Simulation summary

Crystal; Case; Method; Remark; E_slab+ads − E_slab − E_ads,free [eV]
SiH2Cl2 adsorbed on bare Ru(10-10); coverage 1.09 per nm², intact; r²SCAN+rVV10; "this method missed its lab check; at best metastable, as a reacted form is lower in r2SCAN+rVV10"; -1.11